Computed values

Formula	Symmetry	Method	Bulk modulus [GPa]
Sn3Ge3Se3STe2	Cm	PET-OMAD-S (machine-learned potential)	40
monoclinic BGa<sub>2</sub>In<sub>2</sub>NP<sub>4</sub>	Cm, no. 8	PET-OMAD-S (machine-learned potential)	90
GaB2P2Sb	P3m1	SevenNet-l3i5 (machine-learned potential)	88
rhombohedral BeHg<sub>2</sub>S<sub>5</sub>Zn<sub>2</sub>	R3m, no. 160	PBEsol	70
tetragonal GaN<sub>2</sub>Ti	P4/mmm, no. 123	PBEsol	239
tetragonal CdSTe<sub>4</sub>Zn<sub>4</sub>	I-4, no. 82	PBE0-1/3	52
tetragonal Sb<sub>3</sub>SiV<sub>2</sub>	P-4m2, no. 115	PBEsol	118
pyrite-type RuTe<sub>2</sub>	-	r²SCAN	121